DFT results

Mg4ZrZn5 in P4/mmm, #123; r2SCAN; 400–700 nm absorption cross section per volume of a sphere in water in the small-particle limit: 11 μm²/μm³; 700–1350 nm absorption cross section per volume of a sphere in water in the small-particle limit: 2.4 μm²/μm³
RuCuAl2 in P4/mmm, #123; r2SCAN; 400–700 nm absorption cross section per volume of a sphere in water in the small-particle limit: 24 μm²/μm³; 700–1350 nm absorption cross section per volume of a sphere in water in the small-particle limit: 6.9 μm²/μm³
Zr3GeO in Cmcm, #63; r2SCAN; 400–700 nm absorption cross section per volume of a sphere in water in the small-particle limit: 16 μm²/μm³; 700–1350 nm absorption cross section per volume of a sphere in water in the small-particle limit: 5.6 μm²/μm³
TiNiSi-type DyPdAl; r2SCAN; 400–700 nm absorption cross section per volume of a sphere in water in the small-particle limit: 20 μm²/μm³; 700–1350 nm absorption cross section per volume of a sphere in water in the small-particle limit: 4.5 μm²/μm³
La4SnTe3 in I4/mmm, #139; r2SCAN+rVV10; 400–700 nm absorption cross section per volume of a sphere in water in the small-particle limit: 18 μm²/μm³; 700–1350 nm absorption cross section per volume of a sphere in water in the small-particle limit: 12 μm²/μm³
Ni5CuGa4 in P4/mmm, #123; r2SCAN; 400–700 nm absorption cross section per volume of a sphere in water in the small-particle limit: 26 μm²/μm³; 700–1350 nm absorption cross section per volume of a sphere in water in the small-particle limit: 6.4 μm²/μm³
FeNi2Ir in Pmmn; r2SCAN; 400–700 nm absorption cross section per volume of a sphere in water in the small-particle limit: 8.9 μm²/μm³; 700–1350 nm absorption cross section per volume of a sphere in water in the small-particle limit: 3.2 μm²/μm³
Sr2Ir4SnSb3 in P-4m2, #115; r2SCAN; 400–700 nm absorption cross section per volume of a sphere in water in the small-particle limit: 24 μm²/μm³; 700–1350 nm absorption cross section per volume of a sphere in water in the small-particle limit: 6.2 μm²/μm³